Calculated properties

## substitutionally Si-doped Zn2SnO4 (P4122) (6.25% of Zn sites, 1.5×10²¹ cm⁻³), dopants: neutral and periodic, site neighbors: 4 O, lattice: undoped r2SCAN, site symmetry: 2, SOC: off
TASK on r2SCAN geometries results
remark: the same calculation in HSE06 missed its lab check; another form is close in energy, and other methods may prefer it
calculated doping-induced band gap change between the host-like band edges: -0.211 eV

## niobium-doped 2H-MoS2 (P63/mmc) at a doping level of 5.8×10²⁰ atoms/cm³ (3.12% Mo-site substitution), layered bulk, neutral dopants in a periodic supercell, undoped r2SCAN+rVV10 lattice parameters, without SOC
LAK on r2SCAN+rVV10 geometries results
remark: the same calculation in HSE06 missed its lab check
calculated doping-induced band gap change between the host-like band edges: -0.037 eV